| Crystal | Case | Method | Remark | Result |
|---|---|---|---|---|
| unsupported 6-cation-layer HfO2 (001) slab cleaved from the monoclinic P21/c phase | surface peroxide formed by adding 1 O to each face of the 26 Å² cell | r2SCAN+rVV10 | not checked against measurements | effective coordination number in cation layer 1 from the surface, averaged over both faces 5.9; effective coordination number in cation layer 2 from the surface, averaged over both faces 6.7; effective coordination number in cation layer 3 from the surface, averaged over both faces 6.7 |
| non-crystalline InGaZnO4 | Zn atom (bonded to 4 O at 1.91 to 2.13 Å), quenched sample no. 2, free of defects | r2SCAN with semicore states | such values missed their lab check; a learned potential made the glass | ⁶⁷Zn NQCC (C_Q) 34.0 MHz |
| the reactant complex of the gas-phase abstraction RuOF4 + CH3 → RuOF3 + CH3F | doublet | ωB97X-D3(BJ) | - | Ru–F distance (bond broken in the reaction) 1.84 Å; bond order (Mayer) of the Ru–F bond broken on going from reactants to products 0.83; carbon–fluorine distance for the bond that the reaction forms 2.88 Å; Mayer bond order of the C–F bond formed in the reaction 0.00 |
| amorphous In-Ga-Zn oxide (In:Ga:Zn = 4:2:3) | hydroxyl's O at interstitial H (charge -1; with two electrons trapped on metals) | HSE06 on r2SCAN geometries | such values missed their lab check; a learned potential made the glass; most sites may ionize in a larger cell; some sites include a lasting rearrangement of the glass; most sites are probably less stable than at charge +1 | mean magnitude of the ¹⁷O quadrupolar coupling constant C_Q over the 5 sites coordinated by 2 In and 1 Zn 5.11 MHz; size of the quadrupole coupling C_Q of ¹⁷O (mean over the 3 sites where it's bonded to 3 In) 5.09 MHz; mean magnitude of the ¹⁷O quadrupolar coupling constant C_Q over the 4 sites coordinated by 1 In and 2 Zn 5.28 MHz |